Computed values

LAK gives trigonal calcium zinc arsenide CaZn5As4 in P-3m1 an electronic DOS in a window of about ±0.2 eV centered on the Fermi energy of 0.086 states/eV per atom. r2SCAN meta-GGA predicts that cubic Nb-Cr-Mn compound Nb2CrMn in Fm-3m (-2% uniaxial strain along [001]) has an electronic DOS in a window of about ±0.2 eV centered on the Fermi energy of 0.816 states/eV per atom, a ⟨v_F⟩ of 4.027 10⁵ m/s, an energy relative to the unstrained structure of 6.375 meV/atom and a σ_uniaxial (tensile > 0) of -7.335 GPa. LDA (VWN) predicts that tetragonal Ca-Pd-Zn compound CaPd2Zn2 in I4/mmm has an electronic DOS in a window of about ±0.2 eV centered on the Fermi energy of 0.343 states/eV per atom. DFT-LDA gives Ni3In in Pm-3m (-2.4% uniaxial strain along [001]) an electronic DOS in a window of about ±0.2 eV centered on the Fermi energy of 1.172 states/eV per atom, a ⟨v_F⟩ of 2.131 10⁵ m/s, a spin polarization near E_F of -37.72 % and a maximum local spin moment of 0.226 μB. LAK predicts that Ti2Cu2C in R-3m has an electronic DOS in a window of about ±0.2 eV centered on the Fermi energy of 0.531 states/eV per atom. optPBE-vdW gives tetragonal Ca-Pt-Au compound CaPtAu2 in P4/mmm an electronic DOS in a window of about ±0.2 eV centered on the Fermi energy of 0.190 states/eV per atom, a ⟨v_F⟩ of 8.613 10⁵ m/s, a Hill shear modulus of 31.49 GPa, a Young's modulus (Voigt–Reuss–Hill average) of 85.67 GPa, an elastic constant C11 of 139.6 GPa and an elastic constant C12 of 76.89 GPa. SOGGA11 predicts that Y2Hf2GeSi in P4mm has an electronic DOS in a window of about ±0.2 eV centered on the Fermi energy of 0.704 states/eV per atom. TM gives rhombohedral La-Rh-Ni-Zn compound LaRhNiZn in R3m an electronic DOS in a window of about ±0.2 eV centered on the Fermi energy of 0.566 states/eV per atom and a ⟨v_F⟩ of 4.136 10⁵ m/s. PBEsol+SOC predicts that trigonal barium yttrium selenide BaY2Se3 in P-3m1 (on the lattice of BaLa2Se3) has an electronic DOS in a window of about ±0.2 eV centered on the Fermi energy of 0.483 states/eV per atom. rSCAN gives orthorhombic Sr-Cu-In compound Sr2Cu2In in Immm an electronic DOS in a window of about ±0.2 eV centered on the Fermi energy of 0.476 states/eV per atom. HSE06 hybrid DFT predicts that tetragonal titanium palladium silicide TiPd5Si4 in P4/mmm has an electronic DOS in a window of about ±0.2 eV centered on the Fermi energy of 0.362 states/eV per atom, a spin polarization near E_F of -2.20 % and a maximum local spin moment of 1.042 μB. TPSS predicts that rhombohedral ordered Sn0.5Ge2.5C in R3m (+1.5% biaxial strain in the (0001) plane) has an electronic DOS in a window of about ±0.2 eV centered on the Fermi energy of 0.092 states/eV per atom. WC gives AgZnIn2 in Amm2 an electronic DOS in a window of about ±0.2 eV centered on the Fermi energy of 0.326 states/eV per atom and a ⟨v_F⟩ of 11.40 10⁵ m/s. WC gives rhombohedral Au in R-3m an electronic DOS in a window of about ±0.2 eV centered on the Fermi energy of 0.295 states/eV per atom. r2SCAN meta-GGA gives rhombohedral Si2Te3 in R-3m an electronic DOS in a window of about ±0.2 eV centered on the Fermi energy of 0.440 states/eV per atom. LAK gives L12 Pt3Ge an electronic DOS in a window of about ±0.2 eV centered on the Fermi energy of 0.367 states/eV per atom and a ⟨v_F⟩ of 3.165 10⁵ m/s. DFT (PBEsol) predicts that Ca2Co2Ge2C in C2/m has an electronic DOS in a window of about ±0.2 eV centered on the Fermi energy of 0.580 states/eV per atom, a Hill shear modulus of 52.34 GPa, a Young's modulus (Voigt–Reuss–Hill average) of 131.0 GPa, a Poisson's ratio (Voigt–Reuss–Hill average) of 0.252, a speed of sound (longitudinal, polycrystalline) of 5.480 km/s and a v_t (polycrystal) of 3.157 km/s. DFT-LDA predicts that TiHg2Cu3 in P-3m1 has an electronic DOS in a window of about ±0.2 eV centered on the Fermi energy of 0.656 states/eV per atom. r2SCAN+SOC predicts that tetragonal Nb-Cu-In compound NbCuIn2 in P4/mmm has an electronic DOS in a window of about ±0.2 eV centered on the Fermi energy of 0.242 states/eV per atom and a ⟨v_F⟩ of 6.497 10⁵ m/s. DFT-LDA gives monoclinic Au2SbSn in Pm an electronic DOS in a window of about ±0.2 eV centered on the Fermi energy of 0.416 states/eV per atom and a ⟨v_F⟩ of 10.20 10⁵ m/s. DFT-LDA gives Hf4AuSiC2 in P-6m2 (on the lattice of Ta4AuSiC2) an electronic DOS in a window of about ±0.2 eV centered on the Fermi energy of 0.407 states/eV per atom. LAK gives hexagonal Y-Sc-Ga compound Y2ScGa6 in P6/mmm an electronic DOS in a window of about ±0.2 eV centered on the Fermi energy of 0.409 states/eV per atom. rev-vdW-DF2 gives cubic yttrium lutetium scandium oxide Y6LuScO2 in Fm-3m an electronic DOS in a window of about ±0.2 eV centered on the Fermi energy of 1.212 states/eV per atom. HSE06 hybrid DFT gives rhombohedral Ti-Cu-Al compound Ti2CuAl3 in R-3m (+1.5% biaxial strain in the (11-20) plane) an electronic DOS in a window of about ±0.2 eV centered on the Fermi energy of 0.239 states/eV per atom, a spin polarization near E_F of -61.36 %, a maximum local spin moment of 0.874 μB, an energy relative to the unstrained structure of 5.845 meV/atom and an average in-plane stress (σ_xx + σ_yy)/2 (tensile > 0) of 3.989 GPa. N12 predicts that NdTeSe2O in P4/nmm has an electronic DOS in a window of about ±0.2 eV centered on the Fermi energy of 0.973 states/eV per atom, a spin polarization near E_F of 83.82 % and a maximum local spin moment of 2.983 μB. r2SCAN+rVV10 gives Si3Ni2 in Immm (on the lattice of Al3Ni2) an electronic DOS in a window of about ±0.2 eV centered on the Fermi energy of 0.490 states/eV per atom. r2SCAN+rVV10 gives rhombohedral hafnium titanium nitride Hf2TiN2 in R-3m an electronic DOS in a window of about ±0.2 eV centered on the Fermi energy of 0.396 states/eV per atom. DFT-LDA gives hexagonal copper indium germanide Cu3In2Ge in P6/mmm an electronic DOS in a window of about ±0.2 eV centered on the Fermi energy of 0.366 states/eV per atom. r2SCAN+rVV10 predicts that tetragonal lanthanum palladium arsenide LaPdAs in I4_1md has an electronic DOS in a window of about ±0.2 eV centered on the Fermi energy of 0.381 states/eV per atom. DFT-LDA predicts that cubic Ti-Al compound TiAl in Fd-3m has an electronic DOS in a window of about ±0.2 eV centered on the Fermi energy of 1.608 states/eV per atom, a ⟨v_F⟩ of 2.124 10⁵ m/s, a spin polarization near E_F of 5.17 % and a maximum local spin moment of 0.387 μB. DFT (PBEsol) gives tetragonal Mo-Zn-Ga compound MoZn2Ga in P4/mmm an electronic DOS in a window of about ±0.2 eV centered on the Fermi energy of 0.666 states/eV per atom, a ⟨v_F⟩ of 3.280 10⁵ m/s, a Hill shear modulus of 62.27 GPa, a Young's modulus (Voigt–Reuss–Hill average) of 164.8 GPa, an elastic constant C11 of 198.6 GPa and an elastic constant C12 of 152.4 GPa. BLYP predicts that orthorhombic ordered Sn0.5Ge0.25Si0.25 in Pmm2 (-2.25% uniaxial strain along [010], other dimensions held) has an electronic DOS in a window of about ±0.2 eV centered on the Fermi energy of 0.102 states/eV per atom, an energy relative to the unstrained structure of 3.932 meV/atom and a σ_uniaxial (tensile > 0) of -1.921 GPa.